Computed values

Formula  Space group  Theory  Log moment slope with log volume  Hydrostatic bulk modulus [GPa]
Ti2FeIr2CuIn2  P-4m2  DFT (r2SCAN)  1.36  175